orthorhombic TiIr2 [Cmmm] was studied in rVV10, where its density of states within about 0.2 eV of the Fermi level equals 0.593 states/eV per atom.